First-principles data

Crystal	System	Theory	Remark	Result
pair of neutral Ru and Ba atoms in vacuum	lowest state identified, spin-unrestricted SCF	scalar-relativistic CCSD(T)	unlike r2SCAN's	Nα − Nβ at R = 0.7 Å 2; Nα − Nβ at R = 2.2 Å 0.00
pair of neutral Si and Sn atoms in vacuum	lowest state identified, spin-unrestricted SCF	scalar-relativistic CCSD(T)	unlike r2SCAN's	Nα − Nβ at R = 0.5 Å 0.00; Nα − Nβ at R = 2 Å 0.00
an isolated pair of neutral P and Co atoms	lowest electronic state found, spin-unrestricted	scalar-relativistic Hartree-Fock	unlike r2SCAN's	Nα − Nβ at R = 1.1 Å 4; Nα − Nβ at R = 1.2 Å 4; Nα − Nβ at R = 1.3 Å 4; Nα − Nβ at R = 1.4 Å 4; Nα − Nβ at R = 1.5 Å 4; Nα − Nβ at R = 1.8 Å 2
pair of neutral Ti and Tl atoms in vacuum	lowest state identified, spin-unrestricted SCF	scalar-relativistic r²SCAN	-	Nα − Nβ at R = 0.7 Å 3; Nα − Nβ at R = 0.8 Å 3; Nα − Nβ at R = 0.9 Å 3; Nα − Nβ at R = 1 Å 3; Nα − Nβ at R = 1.1 Å 3; Nα − Nβ at R = 1.2 Å 5
pair of neutral N and Tc atoms in vacuum	lowest state identified, spin-unrestricted SCF	scalar-relativistic r²SCAN	-	Nα − Nβ at R = 0.15 Å 2; Nα − Nβ at R = 0.2 Å 0.00; Nα − Nβ at R = 0.25 Å 0.00; Nα − Nβ at R = 0.3 Å 0.00; Nα − Nβ at R = 0.35 Å 0.00; Nα − Nβ at R = 0.4 Å 0.00
pair of neutral Be and Os atoms in vacuum	lowest state identified, spin-unrestricted SCF	scalar-relativistic PBE0	unlike r2SCAN's	Nα − Nβ at R = 1 Å 0.00
pair of neutral C and Cd atoms in vacuum	lowest state identified, spin-unrestricted SCF	scalar-relativistic r²SCAN	-	Nα − Nβ at R = 1.6 Å 2; Nα − Nβ at R = 1.8 Å 2
an isolated pair of neutral Li and Zn atoms	lowest electronic state found, spin-unrestricted	scalar-relativistic r²SCAN	-	Nα − Nβ at R = 0.3 Å 3; Nα − Nβ at R = 0.35 Å 3; Nα − Nβ at R = 0.4 Å 3; Nα − Nβ at R = 0.45 Å 3; Nα − Nβ at R = 0.5 Å 3; Nα − Nβ at R = 0.6 Å 1
pair of neutral Si and Zr atoms in vacuum	lowest state identified, spin-unrestricted SCF	scalar-relativistic r²SCAN	-	Nα − Nβ at R = 0.5 Å 2; Nα − Nβ at R = 0.6 Å 2; Nα − Nβ at R = 0.7 Å 2; Nα − Nβ at R = 0.8 Å 2; Nα − Nβ at R = 0.9 Å 2; Nα − Nβ at R = 1 Å 2
an isolated pair of neutral Co and Te atoms	lowest electronic state found, spin-unrestricted	scalar-relativistic MP2	unlike r2SCAN's	Nα − Nβ at R = 1.2 Å 1; Nα − Nβ at R = 1.3 Å 1; Nα − Nβ at R = 1.4 Å 1; Nα − Nβ at R = 1.5 Å 1; Nα − Nβ at R = 1.6 Å 1
pair of neutral Mn and In atoms in vacuum	lowest state identified, spin-unrestricted SCF	scalar-relativistic LDA	unlike r2SCAN's	Nα − Nβ at R = 1.2 Å 0.00; Nα − Nβ at R = 1.4 Å 2
pair of neutral Ti and Au atoms in vacuum	lowest state identified, spin-unrestricted SCF	scalar-relativistic r²SCAN	-	Nα − Nβ at R = 1.3 Å 3; Nα − Nβ at R = 1.4 Å 3; Nα − Nβ at R = 1.5 Å 3; Nα − Nβ at R = 1.6 Å 3; Nα − Nβ at R = 1.8 Å 3; Nα − Nβ at R = 2 Å 3
free pair of neutral argon atoms	lowest state identified, spin-unrestricted SCF	scalar-relativistic r²SCAN	-	Nα − Nβ at R = 3.25 Å 0.00
pair of neutral C and I atoms in vacuum	lowest state identified, spin-unrestricted SCF	scalar-relativistic r²SCAN	the basis may hold a barely bound electron too tightly	Nα − Nβ at R = 0.15 Å 1
an isolated pair of neutral Ni and Ga atoms	lowest electronic state found, spin-unrestricted	scalar-relativistic LDA	unlike r2SCAN's	Nα − Nβ at R = 1 Å 1
an isolated pair of neutral Sb and Cs atoms	lowest electronic state found, spin-unrestricted	scalar-relativistic PBE0	unlike r2SCAN's	Nα − Nβ at R = 0.6 Å 2; Nα − Nβ at R = 0.9 Å 2
pair of neutral Mo and Pd atoms in vacuum	lowest state identified, spin-unrestricted SCF	scalar-relativistic MP2	unlike r2SCAN's	Nα − Nβ at R = 0.5 Å 4; Nα − Nβ at R = 0.6 Å 6; Nα − Nβ at R = 1.6 Å 2
pair of neutral V and Te atoms in vacuum	lowest state identified, spin-unrestricted SCF	scalar-relativistic Hartree-Fock	unlike r2SCAN's	Nα − Nβ at R = 1 Å 3; Nα − Nβ at R = 1.5 Å 5; Nα − Nβ at R = 1.6 Å 5
pair of neutral H and Y atoms in vacuum	lowest state identified, spin-unrestricted SCF	scalar-relativistic r²SCAN	-	Nα − Nβ at R = 0.05 Å 4; Nα − Nβ at R = 0.07 Å 4; Nα − Nβ at R = 0.1 Å 4; Nα − Nβ at R = 0.125 Å 4; Nα − Nβ at R = 0.15 Å 4; Nα − Nβ at R = 0.2 Å 4
pair of neutral Ca and Ni atoms in vacuum	lowest state identified, spin-unrestricted SCF	scalar-relativistic r²SCAN	-	Nα − Nβ at R = 1.1 Å 0.00; Nα − Nβ at R = 1.2 Å 0.00; Nα − Nβ at R = 1.3 Å 0.00; Nα − Nβ at R = 1.4 Å 0.00; Nα − Nβ at R = 1.5 Å 0.00; Nα − Nβ at R = 1.6 Å 0.00
an isolated pair of neutral O and Xe atoms	lowest electronic state found, spin-unrestricted	scalar-relativistic LDA	unlike r2SCAN's	Nα − Nβ at R = 2.2 Å 0.00
pair of neutral N and Mn atoms in vacuum	lowest state identified, spin-unrestricted SCF	scalar-relativistic r²SCAN	-	Nα − Nβ at R = 0.125 Å 2; Nα − Nβ at R = 0.15 Å 2; Nα − Nβ at R = 0.2 Å 0.00; Nα − Nβ at R = 0.25 Å 0.00; Nα − Nβ at R = 0.3 Å 0.00; Nα − Nβ at R = 0.35 Å 0.00
pair of neutral Co and Bi atoms in vacuum	lowest state identified, spin-unrestricted SCF	scalar-relativistic r²SCAN	spin-contaminated, so the true ground state's may differ	Nα − Nβ at R = 1.8 Å 2; Nα − Nβ at R = 2 Å 2
an isolated pair of neutral Si and Mo atoms	lowest electronic state found, spin-unrestricted	scalar-relativistic MP2	unlike r2SCAN's	Nα − Nβ at R = 0.25 Å 0.00; Nα − Nβ at R = 0.3 Å 0.00; Nα − Nβ at R = 0.35 Å 0.00; Nα − Nβ at R = 1.1 Å 0.00; Nα − Nβ at R = 1.4 Å 2; Nα − Nβ at R = 1.5 Å 2
pair of neutral Cl and Bi atoms in vacuum	lowest state identified, spin-unrestricted SCF	scalar-relativistic r²SCAN	-	Nα − Nβ at R = 0.8 Å 2; Nα − Nβ at R = 0.9 Å 2; Nα − Nβ at R = 1 Å 2; Nα − Nβ at R = 1.1 Å 2; Nα − Nβ at R = 1.2 Å 2; Nα − Nβ at R = 1.3 Å 2
pair of neutral Sr and Sn atoms in vacuum	lowest state identified, spin-unrestricted SCF	scalar-relativistic ωB97M-V	unlike r2SCAN's	Nα − Nβ at R = 0.7 Å 0.00; Nα − Nβ at R = 2.2 Å 0.00
pair of neutral Mg and Kr atoms in vacuum	lowest state identified, spin-unrestricted SCF	scalar-relativistic r²SCAN	-	Nα − Nβ at R = 1.1 Å 0.00; Nα − Nβ at R = 1.2 Å 0.00; Nα − Nβ at R = 1.3 Å 0.00; Nα − Nβ at R = 1.4 Å 0.00; Nα − Nβ at R = 1.5 Å 0.00; Nα − Nβ at R = 1.6 Å 0.00
pair of neutral He and Be atoms in vacuum	lowest state identified, spin-unrestricted SCF	scalar-relativistic LDA	unlike r2SCAN's	Nα − Nβ at R = 0.125 Å 0.00; Nα − Nβ at R = 0.6 Å 0.00; Nα − Nβ at R = 0.7 Å 0.00; Nα − Nβ at R = 0.8 Å 0.00; Nα − Nβ at R = 0.9 Å 0.00
pair of neutral Rb and Xe atoms in vacuum	lowest state identified, spin-unrestricted SCF	scalar-relativistic r²SCAN	-	Nα − Nβ at R = 1.3 Å 3; Nα − Nβ at R = 1.4 Å 1; Nα − Nβ at R = 1.6 Å 1; Nα − Nβ at R = 1.8 Å 1; Nα − Nβ at R = 2 Å 1; Nα − Nβ at R = 2.2 Å 1
an isolated pair of neutral Si and Ca atoms	lowest electronic state found, spin-unrestricted	scalar-relativistic Hartree-Fock	unlike r2SCAN's	Nα − Nβ at R = 0.7 Å 2; Nα − Nβ at R = 1.8 Å 2
pair of neutral B and Mo atoms in vacuum	lowest state identified, spin-unrestricted SCF	scalar-relativistic ωB97M-V	unlike r2SCAN's	Nα − Nβ at R = 0.9 Å 1; Nα − Nβ at R = 1.2 Å 1; Nα − Nβ at R = 1.6 Å 1
pair of neutral N and Hf atoms in vacuum	lowest state identified, spin-unrestricted SCF	scalar-relativistic PBE0	unlike r2SCAN's	Nα − Nβ at R = 0.8 Å 1